Computed values

* 4H-SiC (space group P63mc), Re on C's site, 4H polytype, quasi-cubic (k) C site, charge +1, 2 unpaired electrons, Re relaxed off the site: PBEsol (partly with r²SCAN force constants) + T-matrix (remark: not checked against measurements; the defect's scattering is probably a little low; a charged defect's resonance can depend on the cell's size; leaves out scattering by the defect's spin or reorientation; from a small supercell, whose images affect the defect strongly) lowest resonance frequency in phonon scattering from the phase shifts, including broad resonances 3.3 THz